Calculated properties

formula  case  functional  remark  isotropic hyperfine coupling A_iso of the ⁷³Ge nucleus [MHz]  anisotropic ⁷³Ge hyperfine coupling constant b (A∥ = a + 2b) [MHz]
Ge (germanium)  Ta substitutional (TaGe), at the measured lattice, charge -1, spin 1, about Td symmetry, nucleus: Ge with 3 Ge at 2.44 Å and 1 Ta at 2.52 Å, 2.52 Å from the atom with the most spin, mean of 4 alike  PBEsol on HSE06 geometries  the isotropic part lacks core polarization  11.9  0.27